| Crystal | Space group | System | Theory | Remark | Result |
|---|---|---|---|---|---|
| Sb<sub>2</sub>AsS<sub>2</sub> | C2/m, monoclinic | neutral Sb-site vacancy (V<sub>Sb</sub>) (5-fold site), 30-atom cell | vdW-DF-C09 | - | average DOS within approximately ±0.4 eV of the Fermi level 0.338 states/eV per atom |
| WVC<sub>2</sub> | Pmm2, orthorhombic | Cr dopant on a vanadium site (Cr<sub>V</sub>), 25% Cr | DFT-PBEsol | doubtful | average DOS within approximately ±0.4 eV of the Fermi level 0.521 states/eV per atom |
| γ-TiCu | P4/nmm, tetragonal | - | DFT-PBE | - | average DOS within approximately ±0.4 eV of the Fermi level 0.623 states/eV per atom |
| ThGe<sub>2</sub> | Cmmm, orthorhombic | - | LAK | - | average DOS within approximately ±0.4 eV of the Fermi level 0.358 states/eV per atom |
| ordered PtSe<sub>1.25</sub>Te<sub>0.75</sub> | P3m1, trigonal | Bi dopant on a Se site (Bi<sub>Se</sub>) (site 3 of 5), 20% Bi | PBE+D3(BJ) | - | average DOS within approximately ±0.4 eV of the Fermi level 0.349 states/eV per atom |
| HfNbS<sub>4</sub> | P-3m1, trigonal | Sc dopant on a Hf site (Sc<sub>Hf</sub>), 1 in 4 | PBE+D3(BJ) | - | average DOS within approximately ±0.4 eV of the Fermi level 0.378 states/eV per atom |
| Ti<sub>2</sub>GaC MAX phase | - | neutral Ti-on-Ga antisite defect (Ti<sub>Ga</sub>), 32-atom cell | DFT-PBEsol | - | average DOS within approximately ±0.4 eV of the Fermi level 0.501 states/eV per atom |
| In4Al2N5P | Cm | Ga substituting for Al (site 2 of 2), 1 in 4 | DFT-PBEsol | - | average DOS within approximately ±0.4 eV of the Fermi level 0.062 states/eV per atom |
| TaMoSe4 | P-6m2 | neutral Se vacancy (next to 3 Mo), under -0.75% of biaxial strain in the (0001) plane, 24-atom cell | PBE+D3(BJ) | - | average DOS within approximately ±0.4 eV of the Fermi level 0.468 states/eV per atom |
| Cd3S2Se | I4/mmm | As substituting for S, 10% As | DFT-PBEsol | doubtful | average DOS within approximately ±0.4 eV of the Fermi level 0.226 states/eV per atom |
| TiNbCo4 | F-43m | neutral Ti-on-Nb antisite, 24-atom cell | DFT (LDA) | - | average DOS within approximately ±0.4 eV of the Fermi level 1.398 states/eV per atom |
| rock-salt HfN | Fm-3m | S substituting for N, 6.25% S | DFT-PBE | - | average DOS within approximately ±0.4 eV of the Fermi level 0.309 states/eV per atom |
| ThWB<sub>4</sub> | Cmmm, orthorhombic | Mn dopant on a W site (Mn<sub>W</sub>), 1 in 4 | r²SCAN+rVV10 | - | average DOS within approximately ±0.4 eV of the Fermi level 0.261 states/eV per atom; spin polarisation near the Fermi level 24.17 %; net μ<sub>spin</sub> per cell 3.146 μB; largest on-site spin moment 3.140 μB |
| Li<sub>2</sub>Mg<sub>3</sub>As<sub>2</sub>Se | P4/mmm, tetragonal | - | DFT-PBEsol | - | average DOS within approximately ±0.4 eV of the Fermi level 0.197 states/eV per atom |
| Pt2SSe3 | P2/m | - | r²SCAN+rVV10 | - | average DOS within approximately ±0.4 eV of the Fermi level 0.183 states/eV per atom |
| CaPt<sub>5</sub> | P6/mmm, hexagonal | - | DFT-PBEsol | - | average DOS within approximately ±0.4 eV of the Fermi level 0.646 states/eV per atom |
| ZrV<sub>2</sub>CN<sub>2</sub> | P3m1, trigonal | S dopant on a N site (S<sub>N</sub>) (next to 3 V and 3 Zr), 25% S | PW91 | - | average DOS within approximately ±0.4 eV of the Fermi level 0.661 states/eV per atom |
| MnPd4Zn | P21/m | neutral Mn-on-Pd antisite (next to 2 Mn, 8 Pd and 3 Zn), 24-atom cell | DFT-PBE | not the ground state | average DOS within approximately ±0.4 eV of the Fermi level 0.410 states/eV per atom; spin polarisation near the Fermi level -10.77 %; net μ<sub>spin</sub> per cell 22.65 μB; largest on-site spin moment 3.905 μB |
| rutile VO<sub>2</sub> | - | W dopant on a vanadium site (W<sub>V</sub>), 25% W | PBE+U | - | average DOS within approximately ±0.4 eV of the Fermi level 0.373 states/eV per atom |
| Mg<sub>2</sub>Cu<sub>3</sub>Ag | R-3m, rhombohedral | - | DFT (LDA) | - | average DOS within approximately ±0.4 eV of the Fermi level 0.373 states/eV per atom |
| LiHg3 | P63/mmc | neutral Hg-on-Li antisite, 24-atom cell | DFT-r2SCAN | doubtful | average DOS within approximately ±0.4 eV of the Fermi level 0.252 states/eV per atom |
| Ta<sub>4</sub>C<sub>3</sub> | R3m, rhombohedral | neutral Ta-site vacancy (V<sub>Ta</sub>) (site 4 of 4), 28-atom cell | PBE+rVV10L | - | average DOS within approximately ±0.4 eV of the Fermi level 0.383 states/eV per atom |
| L12 Cu<sub>3</sub>Au | - | - | DFT-PBE | - | average DOS within approximately ±0.4 eV of the Fermi level 0.298 states/eV per atom |
| ZrMoS<sub>4</sub> | Cm, monoclinic | - | r²SCAN+rVV10 | doubtful | average DOS within approximately ±0.4 eV of the Fermi level 0.166 states/eV per atom |
| AuCuSn<sub>2</sub> | P3m1, trigonal | In dopant on a Sn site (In<sub>Sn</sub>) (site 1 of 6), 16.7% In | DFT-PBEsol | - | average DOS within approximately ±0.4 eV of the Fermi level 0.336 states/eV per atom |
| NbWMoSi<sub>6</sub> | Imm2, orthorhombic | - | DFT-PBE | - | average DOS within approximately ±0.4 eV of the Fermi level 0.241 states/eV per atom |
| CuAl<sub>2</sub>S<sub>4</sub> | - | two-dimensional structure | rSCAN | - | average DOS within approximately ±0.4 eV of the Fermi level 0.340 states/eV per atom |
| C14 HfAl2 | P63/mmc | Ti substituting for Hf, 1 in 12 | vdW-DF-cx | - | average DOS within approximately ±0.4 eV of the Fermi level 0.368 states/eV per atom |
| C15 ScAl<sub>2</sub> | - | Hf dopant on a Sc site (Hf<sub>Sc</sub>), 25% Hf | DFT-PBE | - | average DOS within approximately ±0.4 eV of the Fermi level 0.475 states/eV per atom |
| Nb2CP | P63/mmc | - | DFT-r2SCAN | - | average DOS within approximately ±0.4 eV of the Fermi level 0.329 states/eV per atom |
| AuAgHg<sub>2</sub> | Pmm2, orthorhombic | under -1.5% of biaxial strain in the (001) plane (on the ordered crystal's own axes) | DFT-PBE | - | average DOS within approximately ±0.4 eV of the Fermi level 0.300 states/eV per atom |
| HfTaNb<sub>2</sub>C<sub>4</sub> | Cmmm, orthorhombic | - | DFT (LDA) | - | average DOS within approximately ±0.4 eV of the Fermi level 0.324 states/eV per atom |